Within DFT-PBEsol, Mn2Ti3GaS8 [No. 166] (remark: not the ground state) is found to have a magnetization M of 0.6 μ_B/atom.
Ni2Se3 [P21/m] was studied in DFT-r2SCAN, where its crystallographic density Dx equals 6.710 g/cm3, its average nearest-neighbour interatomic distance equals 2.391 Å, its lattice parameter a equals 6.141 Å, its cell length b equals 3.575 Å, its c lattice constant equals 8.205 Å and its β (conventional cell) equals 103.3 °.
Within DFT-r2SCAN, ordered Cs0.5Rb0.5IO3 [No. 6] is found to have a V/N of 20 Å^3/atom.
Within DFT-r2SCAN, Sr2HfNbO6 [No. 123] is found to have a V/N of 14 Å^3/atom.
Within rVV10, Ti2SSe3 [P2/m] is found to have a computed bandgap of 0.0 eV.
Cs2SnO2 [No. 2] was studied in optB88-vdW (remark: doubtful: it includes the strain energy of another functional's geometry), where its formation energy from the elements equals -1.7 eV atom⁻¹.
Within r2SCAN+D3(BJ), AgH4WNTe4 [No. 82] is found to have a computed bandgap of 0.7 eV.
Ga4NPAs2 [I-42m] was studied in DFT-r2SCAN, where its formation energy from the elements equals -0.3 eV atom⁻¹.